BaSr2I6 (space group C2/c)
functional: HSE06 hybrid DFT
computed band gap: 4.94 eV

Pr2Te4O11 (space group C2/c)
functional: HSE06 hybrid DFT
remark: 4f levels left out
computed band gap: 4.76 eV

CuP10 (space group P-1)
functional: HSE06 hybrid DFT
computed band gap: 1.67 eV

LiLuS2 (space group R-3m)
functional: HSE06 hybrid DFT
computed band gap: 2.93 eV